{"formula": "Sc2Ti4Si3N3", "sg": "C2/c", "xc": "r2SCAN", "formation energy per atom [eV atom⁻¹]": -1.34}
{"formula": "hexagonal Y10CoAl3", "sg": "P6_3/mmc", "xc": "r2SCAN", "volume per atom [Å³/atom]": 27.3}
{"formula": "monoclinic C10H19N2O4P", "sg": "P2_1", "xc": "r²SCAN+rVV10 shifted to the HSE06 gap", "refractive index n for 589 nm light polarised normal to (001)": 1.54, "b-axis refractive index at 589 nm": 1.60, "a-axis refractive index at 589 nm": 1.62}
{"formula": "TiV4Ga", "sg": "Cmmm", "xc": "r2SCAN", "unsigned quadrupole coupling constant (QCC) of Ga [MHz]": 5.86, "highest-frequency Ga NQR line [MHz]": 2.93}
{"formula": "orthorhombic ZnGa6Al", "sg": "Amm2", "xc": "r2SCAN", "absorption cross section per particle volume (C_abs/V) for a small sphere immersed in water, 400 to 700 nm [μm²/μm³]": 4.0, "absorption cross section per particle volume (C_abs/V) for a small sphere immersed in water, 700 to 1350 nm [μm²/μm³]": 1.8}
{"formula": "tetragonal Ta5Mo4Ir", "sg": "P4/mmm", "xc": "r2SCAN", "width of the hyperbolic region [eV]": 0.00, "mean imaginary dielectric constant ε₂ due to interband transitions at wavelengths of 800 to 2500 nm": 58}
{"formula": "monoclinic La4Ni2Zn3", "sg": "C2/m", "xc": "r2SCAN", "ε″ (interband, 0.5 eV)": 103, "ε″ (interband, 0.75 eV)": 56, "ε″ (interband, 1 eV)": 41, "ε″ (interband, 1.25 eV)": 31, "ε″ (interband, 1.5 eV)": 27, "ε″ (interband, 2 eV)": 19}
{"formula": "orthorhombic CaIrIn4", "sg": "Cmcm", "xc": "r2SCAN", "volume per atom [Å³/atom]": 23.4}
{"formula": "SrCr(PO4)2", "sg": "C2/m", "xc": "r²SCAN+U", "chromium 3d occupation number per atom": 3.9, "centre of gravity of the occupied Cr 3d states with respect to the top of the valence band [eV]": -3.27, "phosphorus 3p occupation number per atom": 1.0, "centre of gravity of the occupied P 3p states with respect to the top of the valence band [eV]": -5.33, "oxygen 2p occupation number per atom": 5.0, "centre of gravity of the occupied O 2p states with respect to the top of the valence band [eV]": -3.17}
{"formula": "tetragonal LaPd7Bi2", "sg": "I4/mmm", "xc": "r2SCAN", "Pd–Bi nearest-neighbor distance [Å]": 2.78, "La–Pd nearest-neighbor distance [Å]": 2.90}
{"formula": "tetragonal K2OsBr6", "sg": "I4/mmm", "xc": "r²SCAN+rVV10", "ΔE_hull [meV atom⁻¹]": 5, "cohesive energy [eV atom⁻¹]": 3.19, "crystal density [g cm⁻³]": 4.64, "formation energy with SOC [eV atom⁻¹]": -1.041}
{"formula": "Fe2MnSi", "sg": "Fm-3m", "xc": "r2SCAN", "ε″ (interband, 0.5 eV)": 33, "ε″ (interband, 0.75 eV)": 38, "ε″ (interband, 1 eV)": 25, "ε″ (interband, 1.25 eV)": 26, "ε″ (interband, 1.5 eV)": 25, "ε″ (interband, 2 eV)": 21}